First-principles data

1. a-In-Ga-O (cation ratio In:Ga = 1:1), O atom (bonded to 2 In and 1 Ga at 1.83 to 2.14 Å), defect-free, quenched sample 1: r2SCAN (remark: such values missed their lab check; a learned potential made the glass) electric quadrupole coupling constant C_Q of the O-17 nucleus 4.99 MHz, EFG asymmetry parameter η 0.56
2. gas-phase dissociation Ta(NtBu)(NMe2)2⁻ → Ta(NtBu)(NMe2)⁻ + NMe2: ωB97M-V//ωB97X-D3(BJ) (remark: not checked against measurements) dissociation energy (T = 0 K) 3.78 eV
3. amorphous 3:1:1 indium-gallium-zinc oxide, Ga atom (bonded to 5 O at 1.81 to 2.02 Å), defect-free, quenched sample 1: r2SCAN (remark: such values missed their lab check; a learned potential made the glass) ⁷¹Ga C_Q 12.8 MHz, EFG asymmetry parameter η 0.50
4. first transition state (TS1) for breaking the Si-N bond of the Si3N4 model cluster Si(OH)3-N(SiH3)2 with NH3 in water, 3 further explicit waters, etchant at 1 mol/L, associative path; at this point: Si-N forms: B3LYP-D4/C-PCM length of the Si–N bond to the leaving group 1.924 Å, abs(ν_imag) 99 1/cm, Si···N distance for the bond being formed 2.721 Å, angle between the forming bond and the leaving-group bond 173 °
5. cubic palladium in No. 225, coherent twin interface on the (111) plane, under 2% tensile biaxial strain in the plane: LDA on r²SCAN geometries (remark: not checked against measurements) fault energy per unit area 98.4 mJ/m²
6. the gas-phase reaction Ga(iPr-amd)3 → Ga(iPr-amd)2 + iPr-amd, iPr-amd: N,N'-diisopropylacetamidinato: PBE0-D3(BJ) shortest Ga-N distance to the leaving group in the reactant geometry 2.081 Å, maximum Ga–N bond distance to the dissociating ligand in the undissociated reactant 2.102 Å, total Mayer-Wiberg bond order to the leaving ligand 0.92, sum of Bader atomic charges over the leaving ligand in the reactant -0.61 e, unrelaxed electronic dissociation energy 403 kJ mol⁻¹
7. bare amorphous InGaZnO4, F atom (bonded to C; one of 2 alike) of intact adsorbed CF2, coverage 0.86 per nm²: PBEsol ΔSCF on r²SCAN+rVV10 geometries (remark: not checked against measurements; one small patch, and a learned potential made the glass; at best metastable, as a reacted form is lower; a bond of the surface opens) F 1s core-electron binding energy shift (ΔCEBE) relative to F bound to C in an isolated CF2 molecule -4.23 eV
8. polar orthorhombic (Pca21) HfO2 with Sc on 12.5% of the cation sites and Nb on 12.5% of the cation sites, stress-free, one quasi-random Hf24Sc4Nb4O64 cell: HSE06 (remark: not checked against measurements) theoretical electronic band gap (counting any defect levels) 4.66 eV
9. intermediate of the gas-phase oxidative addition Ru(acac)2(CO) + SiH4 → RuH(SiH3)(acac)2(CO), singlet, with both the old and the new bonds; acac: acetylacetonate: PBE0-D3(BJ)//ωB97X-D3(BJ) (remark: not checked against measurements) ΔH(298 K) relative to separated reactants -75.6 kJ mol⁻¹
10. clean TiSi2(001) with the C54 structure, MoO2Cl2 adsorbed on a full inhibitor layer of butanal (bound by butanal → C4H7O* + H*; 3.8 per nm²), 1.57 nm² cell: transition-state theory on r²SCAN+rVV10 (remark: not checked against measurements; other bonds change too; the reference layer relaxed to a lower form; the slab has a lower form; with estimated vibrations) Arrhenius activation energy Ea,des for desorption of the intact molecule, T = 400 °C 1.90 eV, log10 of the prefactor of molecular desorption in s⁻¹ at 400 °C 17.9, lg(k_des/s⁻¹), molecular desorption, T = 250 °C -0.4, lg(k_des/s⁻¹), molecular desorption, T = 400 °C 3.7, lg(k_des/s⁻¹), molecular desorption, T = 550 °C 6.3
11. surface reaction CH3_ads → CH2_ads + H_ads on single-crystal Ni(111): harmonic transition-state theory on optB88-vdW//rev-vdW-DF2 (remark: the same calculation in rev-vdW-DF2 missed its lab check on barriers) lg(k_fwd/s⁻¹) at 200 °C 7.1, lg(k_fwd/s⁻¹) at 300 °C 8.2, lg(k_fwd/s⁻¹) at 400 °C 9.0, log10 of the reverse rate coefficient in s⁻¹ per surface site at 300 °C, for unit coverages of the reacting species 8.0
12. Si2H6(a) → SiH3SiH2(a) + H(a) on the Si-terminated (10-12) face of TaSi2: rev-vdW-DF2 (remark: not checked against measurements; an adsorbate has partly split) reaction energy with each species adsorbed separately -0.46 eV
13. polar orthorhombic (Pca21) ZrO2, (001) film at -1% biaxial strain, uniform polarization reversal with oxygen crossing the cation planes, through Pbcm: LDA (remark: not checked against measurements) barrier height for polarization switching 134.9 meV per formula unit, Psp (half the switching charge along c) 65.8 μC/cm2
14. BOC(CF3)(CHC(CF3)(O))* → hfac* + B* on the Ir(211) surface, hfac: hexafluoroacetylacetonate: r²SCAN+rVV10//rev-vdW-DF2 (remark: not checked against measurements) reaction energy with each species adsorbed separately 0.30 eV
15. β-trisilicon tetranitride in No. 176, Sb atom occupying a N lattice site, charge 0, on the N site with 3 Si at 1.73 to 1.74 Å, atom: N with 3 Si at 1.76 Å, 4.8 Å from the defect: PBEsol ΔSCF on r²SCAN geometries (remark: such values missed their lab check) nitrogen 1s core-electron binding energy minus its value at the same site in the defect-free lattice 0.33 eV, N 1s BE shift referenced to the mean over N sites in the pristine host 0.43 eV
16. CdF2 (111) surface, reaction Cd(CH3COO)* + F* → Cd vacancy + CdF(CH3COO)(g) at a top Cd atom (originally bonded to 7 F), 1.50 nm² cell: HSE06-D3(BJ)//r²SCAN+rVV10 (remark: not checked against measurements) energy cost of releasing the etch product from the surface into the gas phase 4.24 eV